compound  symmetry  system  theory  remark  result
amorphous In-Ga-Zn-O (In:Ga:Zn = 5:1:6)  -  O atom (neighbours Zn at 2.00 Å (which has 4 O), Zn at 2.03 Å (4 O), In at 2.18 Å (6 O), In at 2.40 Å (6 O)), undefected host, quenched structure no. 6, broadening width 1 eV, energies corrected to reproduce the experimental peak in ZnO  LAK with a full core hole on r2SCAN geometries  not checked against measurements; a learned potential made the glass  oxygen K-edge photoabsorption cross section at peak 1 of 3 1.27 Mb; X-ray absorption cross-section σ at the 2nd of 3 O K-edge peaks 0.71 Mb; O K-edge NEXAFS cross section at the 3rd of 3 maxima 0.36 Mb
bare GaN(10-10)  -  Al atom (bonded to 3 C, and to N of the surface) of intact adsorbed AlEt3, coverage 1.01 per nm²  r2SCAN on r2SCAN+rVV10 geometries  at best metastable, as a reacted form is lower  Al Bader charge (ground state) 2.30 e; Bader atomic charge q(Al) in the core-hole final state, hole charge counted 2.32 e; ΔN$_{Bader}$ of the adsorbate (core-hole state minus ground state, overestimates charge transfer) 0.31
bixbyite In2O3  Ia-3  Ga on In's site next to N on O's site, charge +3, spin 1, on the In site with 6 O at a mean 2.19 Å, about C1 symmetry, nucleus: In with 5 O at 2.08 to 2.17 Å, 2.9 Å from the atom with the most spin  r2SCAN on HSE06 geometries  the ground state is unsure  ¹¹⁵In nuclear quadrupole coupling constant 301 MHz; atomic spin population (Voronoi partitioning) 0.009 electrons
diffusion of the pair of substitutional Sb and a vacancy on Si sites along the (101) twin boundary in MnP-type NiSi  -  -  RPBE  not checked against measurements  segregation energy relative to the same defect in bulk NiSi (negative = favourable) -0.35 eV
a shorted capacitor of polar (Pca21) Hf0.5Zr0.5O2 (111) between Ru(0001) electrodes  -  6 cation planes thick, ordered alloy, hcp Ru strained to fit the film, abrupt single-domain model, polarization counted from cubic fluorite, with Sc in place of all the outermost cations and 1/2 O removed for each outermost cation at its top interface, polarized toward the top interface, planes counted from the interface that the polarization points away from  r2SCAN+rVV10  not checked against measurements  average cation charge from Bader analysis in cation layer 1 2.57 e; average cation charge from Bader analysis in cation layer 2 2.67 e; average cation charge from Bader analysis in cation layer 3 2.67 e; average cation charge from Bader analysis in cation layer 4 2.67 e; average cation charge from Bader analysis in cation layer 5 2.67 e; average cation charge from Bader analysis in cation layer 6 2.00 e
ZrCl$_{4}$/monoclinic WO$_{3}$(001) adsorption system, bare surface  -  adsorbed without dissociation, 0.92/nm²  r2SCAN+rVV10  not checked against measurements  ΔE$_{ads}$ (negative means binding) -1.61 eV
a bilayer of MoSiGeN4 (N-Ge-N-Mo-N-Si-N from the bottom) on MoSiGeN4 (N-Si-N-Mo-N-Ge-N from the bottom) in AbBcBbA CbBaBbC stacking  -  sites lettered from the bottom, anions in capitals  HSE06 on r2SCAN+rVV10 geometries  not checked against measurements  E$_{v}$(Γ) vs. top-surface vacuum level -5.559 eV; fraction of the VBM probability density in layer 1 from the bottom 50 %; fraction of the VBM probability density in layer 2 from the bottom 50 %; conduction band edge at K with respect to the vacuum level above the slab -3.764 eV; CBM weight on layer 1 from the bottom 50 %; CBM weight on layer 2 from the bottom 50 %
perovskite SrHfO$_{3}$ with 2 Na substituting for Sr and 1 O vacancy per 8 formula units  -  min-energy config. found, stress = 0, SG Pm  DD-PBE0 on r2SCAN+rVV10 geometries  not checked against measurements  theoretical energy gap 4.87 eV
amorphous InGaZnO$_{4}$ surface with OH at an areal density of 6.9 nm⁻²  -  N atom (in C5H14NOSn; bonded to 2 C and Sn, and to Ga of the surface) of the adsorbed product of the step O-Sn(iPr)(NMe2)2* + H2O → O-Sn(iPr)(NMe2)(OH)* + HNMe2 (earlier: Sn(iPr)(NMe2)3 binds at O-H and loses NMe2 as HNMe2), adsorbate coverage of 0.86 per nm²  PBEsol ΔSCF on r2SCAN+rVV10 geometries  not checked against measurements; one small patch, and a learned potential made the glass; the surface is metastable, as it has a lower form; the product may have lower forms  core-level N 1s binding-energy shift (relative to N bonded to 2 C and Sn in gaseous Sn(iPr)(NMe2)3) 0.54 eV
amorphous In-Ga-Zn-O (In:Ga:Zn = 10:1:1)  -  Zn atom (neighbours O at 1.89, 1.98, 1.99 and 1.99 Å; nearest metal In at 3.03 Å), no defects, quench #7  LAK ΔSCF on r2SCAN geometries  not checked against measurements; a learned potential made the glass  core-electron binding energy shift ΔCEBE of Zn 2p from the Zn mean in the defect-free film 0.33 eV
wurtzite-structure AlN containing 25 at.% strontium and 25 at.% tin relative to total cations  -  stress-free, Al$_{24}$Sr$_{12}$Sn$_{12}$N$_{48}$ SQS supercell, one configuration  r2SCAN+rVV10  the gap is narrow, which makes responses unsure  average Born dynamical charge of Al transverse to the c axis 2.62 e; average Born effective charge of Al along the c axis 2.72 e; average Born dynamical charge of Sr transverse to the c axis 2.26 e; average Born effective charge of Sr along the c axis 2.30 e; average Born dynamical charge of Sn transverse to the c axis 3.27 e; average Born effective charge of Sn along the c axis 3.32 e
the reaction N2H4* → 2 NH2* on Rh(211) precovered with 1.7 (MeCp) per nm²  -  1.78 nm² cell  RPBE//rev-vdW-DF2  the layer has a lower arrangement that the search missed  E$_{TS}$ − E$_{IS}$, with the adsorbed reactant as initial state 0.59 eV; reverse E$_{a}$ relative to isolated adsorbed products 2.82 eV